When a neutral v_As center in tetragonal AgAs₂In₃Se₂ (P4̄m2) (32-atom cell) is calculated with r2SCAN meta-GGA, the computed gap between filled and empty levels is 0.000 eV. We ran DFT-LDA on Pb substituting for Si (next to 2 Ge and 2 Si) in Si2GeSn (I212121) (1 in 16) and found that its computed gap between filled and empty levels is 0.156 eV.